According to PBEsol ΔSCF on r2SCAN+rVV10 geometries, a Mo atom (in ClMoO2; bonded to 2 O and Cl, and to 2 O of the surface) of the adsorbed product of the step O-H* + MoO2Cl2 → O-MoO2Cl* + HCl on amorphous InGaZnO4 with 6.9 OH per nm² (coverage 0.86 per nm²) (remark: its lab check passed, but had no case like this; one small patch, and a learned potential made the glass; the surface is metastable, as it has a lower form; its calibration, in a metal, may not carry over; the product may have lower forms; less sure, as electrons probably drifted into a level that the hole pulls down; functionals disagree widely; less sure for a transition metal in a compound) has a core-level Mo 3d5/2 binding energy (from the vacuum level of the adsorbate-free surface, calibrated to one measured line) of 236.88 eV.
According to LAK on r2SCAN geometries, an H atom (of a hydroxyl; nearest O at 0.988 and 1.63 Å; its O has Ga at 1.91 Å (which has 5 O), Zn at 2.38 Å (5 O), In at 2.44 Å (4 O)) at interstitial H (charge -1; as a hydroxyl; nearest metals Ga at 2.4 Å, Ga at 2.5 Å, Zn at 2.6 Å, Zn at 2.7 Å and In at 2.8 Å) in amorphous In-Ga-Zn-O (In:Ga:Zn = 1:3:2) (remark: such values missed their lab check, which had only other elements; a learned potential made the glass; metals trap two of the electrons, and in HSE06 such forms are almost never as stable as charge +1) has a quadrupole coupling C_Q of ²H of 0.211 MHz and a field-gradient asymmetry η of 0.10.
At the HISS level, a molecule of O2 occupying an interstice in an amorphous oxide of Ga and Zn in the atomic ratio 5:1 (site bordering a void, geometry at charge 0: spin-triplet O2, both O atoms without metal bonds) (remark: a learned potential made the glass; not checked against measurements, and a related check on crystals missed; one site in one model) shows a transition level below conduction band (0/-2) of 1.48 eV, a transition level below conduction band (0/-1) of 1.69 eV and a transition level below conduction band (-1/-2) of 1.26 eV.
At the PBEsol on rescaled r2SCAN geometries level, F at a vacancy trap on the Al sublattice of NiAl (nickel monoaluminide) in Pm-3m (F–Al coordination number 2, V_Al rearranged to V_Ni + Ni_Al) (remark: not checked against measurements; the lone vacancy reconstructs, with one Ni atom moved from its own site to a site of Al) shows a binding energy of interstitial F to the vacancy (positive if they attract, without zero-point energy) of 2.05 eV and a binding energy of interstitial F to the vacancy (positive if they attract, with zero-point energy from r2SCAN) of 2.07 eV.
According to GGA-PBEsol, wurtzite AlN with 16.7% Y on the cation sublattice ((0001) film, εxx = εyy = -2%, single SQS cell (Al40Y8N48)) (remark: not checked against measurements) has a static permittivity perpendicular to c (at fixed strain) of 9.53 and a static permittivity along c (at fixed strain) of 11.44.
According to harmonic transition-state theory on r2SCAN+rVV10//rev-vdW-DF2, the step in which adsorbed AlH3Cl and adsorbed TiCl3 react to give adsorbed TiHCl3 and adsorbed AlH2Cl on Al-terminated Al3Ti(110) (remark: the same calculation in rev-vdW-DF2 missed its lab check on barriers; the saddle is only one stage's, and another may be higher; DFT didn't follow the whole path) has a log10 of the backward rate constant in s⁻¹ (300 °C, per site at unit coverages) of 3.4.
According to PBE0-D3(BJ)//ωB97X-D3(BJ), the loss of H⁻ from LuH2 on gas-phase electron attachment to leave neutral LuH (remark: not checked against measurements) has a thermochemical threshold energy at 0 K of 1.74 eV.
According to transition-state theory on optB88-vdW//r2SCAN+rVV10, the reaction O-[C4H12NSi]* + HfCpCl3 → O-Hf(C5H5)Cl2* + [C4H12NSi]Cl (HfCpCl3 = trichloro(cyclopentadienyl)hafnium) at a full inhibitor layer of bis(dimethylamino)dimethylsilane (bound by SiMe2(NMe2)2 + H* → SiC4H12N* + C2H7N; 2.1 per nm²) on amorphous SiO2 surface bearing 4.1 OH groups per nm² (1.45 nm² supercell, gas pressure 10 Pa) (remark: not checked against measurements; one patch of a glass that a learned potential made; the slab has a lower form; with estimated vibrations) has a log10 of the net rate per site in s⁻¹, ignoring competing reactions (150 °C) of -19.8, a log10 of the net rate per site in s⁻¹, ignoring competing reactions (250 °C) of -16.5 and a log10 of the net rate per site in s⁻¹, ignoring competing reactions (350 °C) of -14.3.
At the ωB97M-V/SMD//B3LYP-D4 with no outer waters level, the [VO2F2(OH)]²⁻ dianion in the aqueous phase (TBP geometry, singlet) shows a lowest Wiberg bond order from V to F of 0.44, a highest Wiberg bond order from V to F of 0.48, a Wiberg bond order from V to oxo of 1.67 and a Wiberg bond order from V to hydroxide of 0.57.
At the rev-vdW-DF2//r2SCAN+rVV10 level, the reaction BuSH → SBu* + H* (by S-H scission; BuSH = butanethiol) on bare TiSi2(001) in the C54 phase (slab cell with a surface area of 1.57 nm²) (remark: r2SCAN+rVV10 missed its lab check on barriers; the slab has a lower form) shows an activation barrier (from the adsorbed state) of 0.29 eV and a transition-state energy (relative to the separated reactants) of -1.09 eV.
According to rev-vdW-DF2, the loss of one H atom from adsorbed BH2Cl to the Mo(321) surface, leaving BHCl* and H* (remark: this method missed its lab check; further bonds break past the saddle) has an activation barrier from the adsorbed reactant of 0.24 eV and an energy of the transition state relative to the gas-phase reactant of -2.43 eV.
At the HSE06-D3(BJ)//r2SCAN+rVV10 level, the reaction N (adatom) + Sb (top layer) → N (top layer) + Sb (adatom) (an adatom's exchange into the top layer) on clean Si(001)-2×1, with its top layer of Sb (2.36 nm² cell) (remark: not checked against measurements) shows an activation barrier (from an intermediate) of 0.68 eV and a reverse barrier of 2.49 eV.
According to transition-state theory on HSE06-D3(BJ)//r2SCAN+rVV10, the reaction Hf(NEtMe)4 → HfC12H32N4(H)* (in which the surface's O-H bond parts, with what it took from the surface in brackets; Hf(NEtMe)4 = tetrakis(ethylmethylamido)hafnium) at a full inhibitor layer of trimethoxy(propyl)silane (bound by Si(nPr)(OMe)3 + H* → SiC5H13O2* + CH4O; 2.5 per nm²) on amorphous HfO2 surface bearing 6.7 OH groups per nm² (1.19 nm² supercell, gas pressure 10 Pa) (remark: not checked against measurements; an unconfirmed saddle; one patch of a glass that a learned potential made; other bonds change too; with estimated vibrations) has a log10 of the reverse rate constant in s⁻¹ (250 °C) of 1.9.
At the harmonic transition-state theory on optB88-vdW//rev-vdW-DF2 level, the reaction CNH2* → NH2* + C* on Ni/Si-terminated NiSi(111) (remark: the same calculation in rev-vdW-DF2 missed its lab check on barriers; the surface itself rearranges) shows a log10 of the backward rate constant in s⁻¹ (300 °C, per site at unit coverages) of 1.0.
At the B2GP-PLYP-D3(BJ)//ωB97X-D3(BJ) level, the gas-phase dissociative ionization e⁻ + EtCpH → C7H9 (SMILES C[CH]C1=CC=CC1) + H⁺ + 2 e⁻ (parent molecule: 1-ethylcyclopentadiene) (remark: this method's mean absolute error is over its lab check's limit; spin-contaminated) shows a thermochemical threshold energy at 0 K of 16.92 eV.
According to transition-state theory on optB88-vdW//r2SCAN+rVV10, (cyclopentadienyl)tris(dimethylamido)hafnium adsorbed on a full inhibitor layer of 3-hexyne (bound by hexyne → C6H9* + ½ H2; 3.4 per nm²) on bare W(110) slab (slab cell with a surface area of 1.48 nm²) (remark: not checked against measurements; with estimated vibrations) has a Arrhenius activation energy of molecular desorption (250 °C) of 0.89 eV, a log10 of the rate constant of molecular desorption in s⁻¹ (150 °C) of 8.5, a log10 of the rate constant of molecular desorption in s⁻¹ (250 °C) of 10.6 and a log10 of the rate constant of molecular desorption in s⁻¹ (350 °C) of 11.9.
According to rev-vdW-DF2, SiH(CH3)3 adsorbed on Ru(0001) precovered with 11.8 Si per nm² (1.02 nm² cell) (remark: the surface itself rearranges; the layer rearranges into a lower form than its reference) has a net Bader charge on the adsorbate of 0.00 e, a work function change on adsorption of -0.51 eV and a highest harmonic wavenumber of the adsorbate of 3015 cm-1.
According to r²SCAN, the 10 O atoms (those within 4 Å of the defect) at interstitial H (charge -1; as H on metal; nearest metals Ga at 1.5 Å, Zn at 1.7 Å, Ga at 2.9 Å, Ga at 3.3 Å and Ga at 3.4 Å) in amorphous In-Ga-Zn oxide (In:Ga:Zn = 1:4:1) (remark: not checked against measurements; a learned potential made the glass; usually not the lowest form at this charge; without the cell's charged background, about 0.2 eV higher per unit of positive charge) has a mean initial-state O 1s binding-energy shift (relative to the same atoms without the defect) of -0.09 eV.
At the r2SCAN+rVV10 level, single Mg atom on freestanding graphene with a H-terminated four-atom hole (one C and its three neighbours), one H on each of 6 rim atoms (remark: not checked against measurements; assumes that the spin changes freely) shows a barrier to pass through the sheet from where it lands of 1.01 eV.
At the PBE0-D3(BJ)/SMD//B3LYP-D4 with no outer waters level, the aqueous conversion of [Co(C4H4NO2)(H2O)5]⁺ (octahedral, quartet, ligand bound by 1 amide N) to [Co(C4H4NO2)(H2O)4]⁺ (trigonal bipyramidal, quartet, ligand bound by 1 amide N) (balanced by liquid water; ligand, in any protonation state: succinimidate) (remark: not checked against measurements) shows a standard Gibbs energy change at 25 °C of 15.1 kJ/mol.
According to r2SCAN-D4//ωB97X-D3(BJ), the gas-phase ion-pair formation e⁻ + SiCl2(NH2) → SiCl(NH2)⁺ + Cl⁻ + e⁻ (remark: not checked against measurements) has a thermochemical threshold energy at 0 K of 8.14 eV.
According to r²SCAN, a Si dangling bond (backed by three Si, a centre of the Pb family) near the interface of Si2N2O on Si(001) (0.8 Å into the Si from interface 1, total charge 0, reaction: Si-H + H′2 → Si-H′ + HH′) (remark: one path at one site in one model; the same calculation in HSE06 missed its lab check) has an energy of the initial state relative to the neutral passivated site alone and H2 in the gas of 0.56 eV, an energy of the transition state relative to the neutral passivated site alone and H2 in the gas of 2.94 eV and an energy of the final state relative to the neutral passivated site alone and H2 in the gas of 0.46 eV.
At the r²SCAN level, a Ca vacancy in Al4Ca in I4/mmm (remark: not checked against measurements; a lower path may exist) shows a migration volume (in the basal plane) of 23.4 Å³, a Vineyard attempt frequency (in the basal plane) of 2.5 THz and a magnitude of the saddle's imaginary frequency (in the basal plane) of 4.4 THz.
According to PBEsol at r2SCAN's lattice, a substitutional Au impurity adjacent to a substitutional C impurity in diamond cubic silicon (charge 0, Cs but nearly C3v symmetry, local vibrational mode: the highest of 2) has a harmonic wavenumber (64-site cell, one k-point) of 682 cm-1.
At the HSE06 ΔSCF level, a Si atom (bonded to 4 Si at 2.31 to 2.39 Å; 1.4 Å into the Si from the interface) in a stack of Si(111)–Si3N4 interface (remark: atoms' shifts narrowly missed their lab check; one small model of the interface; the frozen core made Si's shifts 12% too large in test molecules) shows a core-level Si 2p binding-energy shift (relative to the mean line inside the Si) of -0.15 eV.
According to rev-vdW-DF2//r2SCAN+rVV10, Mo(CO)6 adsorbed on a full inhibitor layer of benzenethiol (bound by PhSH + OH* → C6H5S* + H2O; 2.7 per nm²), less one molecule per cell, on amorphous Al2O3 surface bearing 7.2 OH groups per nm² (slab cell with a surface area of 1.11 nm²) (remark: not checked against measurements; a better pose may have been missed; one patch of a glass that a learned potential made; the slab has a lower form) has a molecular adsorption energy (negative if bound) of -0.56 eV.
According to GGA-PBEsol, the band of the scissor of NH2 bonded to Si (3 modes per cell) at the reacting site after the step N-H* + Hf(NEtMe)4 → N-Hf(NEtMe)3* + HNEtMe on (0001) face of beta-Si3N4 carrying 6.0 NH2 sites and 6.0 NH sites per nm² (A_cell = 1.5 nm²) (remark: not checked against measurements; the product may have lower forms; rough, from few k-points) has an infrared intensity (per cell, summed over both in-plane directions) of 37 km/mol.
At the rev-vdW-DF2 level, a single O_Al defect 4.0 Å beneath the Al-terminated Al3Ta(110) surface (O moves off-site on relaxation) shows a height of O above the clean surface's top atoms of -2.82 Å, a displacement of O from the lattice site of 1.63 Å, a distance from O to the nearest Al of 1.96 Å, a distance from O to the nearest Ta of 2.01 Å, a Bader charge of O of -1.42 e and a largest displacement of a host atom of 0.36 Å.
According to HSE, Mg on Ti's site next to a vacancy of O in anatase TiO2 in I41/amd (in its lowest form at each charge) (remark: not checked against measurements) has a change in formation energy at a hydrostatic volume change of -1.5% (charge 0) of 86 meV, a change in formation energy at a hydrostatic volume change of +1.5% (charge 0) of -102 meV, a change in formation energy at -2% biaxial strain in the (001) plane (charge 0) of 52 meV, a change in formation energy at +2% biaxial strain in the (001) plane (charge 0) of -180 meV, a change in formation energy at -1% strain under uniaxial stress along [100] in the most favourable orientation (charge 0) of -17 meV and a change in formation energy at +1% strain under uniaxial stress along [100] in the most favourable orientation (charge 0) of -70 meV.
According to CCSD(T)//ωB97X-D3(BJ), gaseous Ni(NH2) (name: amidonickel) (remark: not checked against measurements; spin-contaminated) has a vertical ionization energy of 7.61 eV, an adiabatic ionization energy of 7.63 eV and a vertical electron affinity of 0.76 eV.
According to a mean-field microkinetic model on r2SCAN+rVV10//rev-vdW-DF2 (worse than guessing on published processes), thermal ALD of Rh on Rh(211) from Rh(acac)3, then Al(CH3)3 (doses: 10 Pa for 2 s then 100 Pa for 10 s, with 5 s purges, acac: acetylacetonate) (remark: this model missed its lab check; every site acts as a step edge in the model; the model has no sink for the precursor's carbon, so any that stays limits growth; saturation is unsure, as dense layers rebuild the surface; the slab's lower magnetic state isn't used; no growth of Rh, with solid C favoured; that may be false, as this functional puts deposition too far uphill) has a net Rh growth per cycle (100 °C) of 0.00 atoms/nm², a net Rh growth per cycle (200 °C) of 0.00 atoms/nm², a net Rh growth per cycle (300 °C) of 0.00 atoms/nm² and a net Rh growth per cycle (400 °C) of 0.00 atoms/nm².
According to HSE, a Zn dopant on a Si site in 4H-silicon carbide (4H polytype, charge -1, spin 1/2, on the hexagonal site of Si, about Cs symmetry, nucleus: C with 4 Si at 1.89 to 1.90 Å, 2.93 Å from the atom with the most spin, mean of 2 alike) has a principal ¹³C hyperfine value (smallest in size) of 5.02 MHz, a principal ¹³C hyperfine value (middle in size) of 5.29 MHz, a principal ¹³C hyperfine value (largest in size) of 23.3 MHz and a core-polarization part of the isotropic ¹³C hyperfine coupling of -6.64 MHz.